WOCl₄ adsorption complex on clean Cu(111), molecularly adsorbed at 1.14 per nm² by rev-vdW-DF2 (remark: partly dissociated, with a bond stretched by over 18%) => shortest adsorbate–surface W–Cu distance 2.59 Å